DFT results

## orthorhombic YZrAl$_{2}$ in Pmmm, no. 47
r2SCAN results
ε′(633 nm): 1.1
ε$_{2}$ at 633 nm: 20

## tetragonal Nb$_{4}$MoGe$_{3}$ in I4/mcm, no. 140
r2SCAN results
ε′(633 nm): 1.4
ε$_{2}$ at 633 nm: 27